Within HSE06@PBE, a free-standing 2D crystal of ordered WS0.5Se1.5 (ΔL/L_0 = +3% along the in-plane direction orthogonal to a shortest lattice vector, other dimensions clamped) (remark: doubtful) is found to have a VBM depth below vacuum of 5.33 eV.
Within DFT (PBEsol), a sheet of WSSe (+4% uniaxial strain along a shortest lattice vector, other dimensions held) is found to have a VBM depth below vacuum of 5.46 eV.
A sheet of AsSbSe3 was studied in HSE06@PBE (remark: doubtful), where its VBM depth below vacuum equals 5.40 eV.
A free-standing 2D crystal of ordered W0.5Mo0.5O3 (both in-plane lattice constants changed by -1.5%) was studied in DFT (PBE) (remark: doubtful), where its VBM depth below vacuum equals 8.11 eV.
A free-standing 2D crystal of CdCl2 was studied in PBEsol+D3, where its VBM depth below vacuum equals 7.86 eV.
A sheet of PbSeO3 (+1.5% biaxial strain in its plane) was studied in DFT (PBE), where its VBM depth below vacuum equals 5.58 eV.
A free-standing 2D crystal of ordered HfS0.5Se1.5 (both in-plane lattice constants changed by +6%) was studied in DFT (PBE), where its VBM depth below vacuum equals 6.14 eV.
A free-standing 2D crystal of W3Se5Te was studied in DFT (PBEsol) (remark: doubtful), where its VBM depth below vacuum equals 4.91 eV.
Within HSE06 hybrid DFT, a free-standing 2D crystal of TiSeTe (remark: doubtful) is found to have a VBM depth below vacuum of 5.91 eV.
Within DFT (PBEsol), a free-standing 2D crystal of ordered ScInSe0.5S1.5Te (remark: doubtful) is found to have a VBM depth below vacuum of 5.48 eV.
Within RPBE, a sheet of HfSeTe (+1.2% biaxial strain in its plane) is found to have a VBM depth below vacuum of 4.83 eV.
Within DFT-LDA, a sheet of PtSSe (remark: doubtful) is found to have a VBM depth below vacuum of 6.25 eV.
Within HSE06 hybrid DFT, a free-standing 2D crystal of CrBr3 is found to have a VBM depth below vacuum of 7.63 eV.
A free-standing 2D crystal of ordered AlTe0.5Se0.5 was studied in r2SCAN meta-GGA (remark: doubtful), where its VBM depth below vacuum equals 5.71 eV.
A free-standing 2D crystal of Bi2SSe2 was studied in DFT (PBE), where its VBM depth below vacuum equals 6.02 eV.
Within DFT (PBE), a free-standing 2D crystal of MoSSe (remark: doubtful) is found to have a VBM depth below vacuum of 5.99 eV.